At the hybrid DFT (HSE06) level, a La-on-Zr substitution next to a W-on-Hf substitution in HfZrO4 (Pc, no. 7) (polar orthorhombic phase, Hf and Zr in alternate (001) planes, charge -2, spin 3/2, about C1 symmetry, nucleus: La with 8 O at 2.21 to 2.83 Å, part of the defect, 3.65 Å from the atom with the most spin) (remark: hardly checked against measurements for such a metal; the isotropic part lacks core polarization) shows a ¹³⁹La isotropic hyperfine coupling constant of -0.35 MHz and an anisotropic HF constant b of ¹³⁹La (defined by A∥ = a + 2b) of -0.24 MHz.

According to ωB97M-V//r2SCAN+rVV10, the reaction O-Zr(NMe2)3* + NH2 → O-Zr(NMe2)2(NMeCH2)* + NH3 (hydrogen abstraction by a radical; following O-H* + Zr(NMe2)4 → O-Zr(NMe2)3* + HNMe2; the grafted Zr is bonded to one O and one OH of the surface) on OH-terminated α-cristobalite SiO2(101), 4.9 single SiOH/nm² (1.63 nm² surface cell) (remark: not checked against measurements; a lower path may exist; depends on whether the radical takes a hydrogen bond; the starting surface has a lower form) has an activation energy from the adsorbed state of 0.15 eV, an apparent activation energy (TS relative to the separated reactants) of 0.12 eV, a reverse activation energy from the adsorbed products of 1.23 eV and an energetic span δE, max(Ej − Ei) with state j after state i, desorption included of 0.15 eV.